Computed values

| crystal | space group | system | method | remark | result |
|---|---|---|---|---|---|
| orthorhombic BaNiGa2 | Cmcm | [001]–[010] shear strain: +2.25% | DFT-HSE06 | - | density of states within about 0.2 eV of the Fermi energy 0.431 states/eV per atom; energy difference ΔE with respect to the unstrained lattice 0.764 meV per atom; shear stress τ 0.484 GPa |
| trigonal Zr2CuAsP | P3m1 | at 7.5 GPa | r2SCAN+SOC | - | density of states within about 0.2 eV of the Fermi energy 0.487 states/eV per atom |
| V2CrFe | Fm-3m | +4.5% shear strain between [110] and [001] | r2SCAN+rVV10 | - | density of states within about 0.2 eV of the Fermi energy 0.320 states/eV per atom; Fermi velocity averaged over the Fermi surface 3.305 10⁵ m/s |
| hexagonal ZnZrPd2 | P6_3/mmc | - | DFT (LDA) | - | density of states within about 0.2 eV of the Fermi energy 0.519 states/eV per atom |
| ε-niobium mononitride | P6_3/mmc | - | rSCAN | doubtful: differences from other cells or methods may come from unequal k-meshes, smearings or other settings | density of states within about 0.2 eV of the Fermi energy 0.565 states/eV per atom |
| Ba3Ga4Si2 | C2/m | - | DFT-PBEsol | - | density of states within about 0.2 eV of the Fermi energy 0.486 states/eV per atom |
| tetragonal NbPt8 | I4/mmm | - | rev-vdW-DF2 | - | density of states within about 0.2 eV of the Fermi energy 0.897 states/eV per atom |
| tetragonal Gd2MoO2 | I4/mmm | +1% strain applied along the [001] axis | r2SCAN-L | - | density of states within about 0.2 eV of the Fermi energy 0.448 states/eV per atom; electron spin polarization in an energy window around EF -65.50 %; maximum site-projected spin moment 6.757 Bohr magnetons |
| Ca2Cr2O5 | P4/mmm | - | DFT-r2SCAN | not the ground state | density of states within about 0.2 eV of the Fermi energy 0.290 states/eV per atom; electron spin polarization in an energy window around EF 99.82 %; maximum site-projected spin moment 2.401 Bohr magnetons |
| monoclinic Hf2PdSi2 | C2/m | - | DFT-HSE06 | - | density of states within about 0.2 eV of the Fermi energy 0.285 states/eV per atom |
| Y2TiCu6 | P6/mmm | - | DFT-HSE06 | - | density of states within about 0.2 eV of the Fermi energy 0.608 states/eV per atom |
| monoclinic IrNi5 | C2/m | - | DFT-r2SCAN | - | density of states within about 0.2 eV of the Fermi energy 1.139 states/eV per atom; electron spin polarization in an energy window around EF -68.38 %; maximum site-projected spin moment 0.880 Bohr magnetons |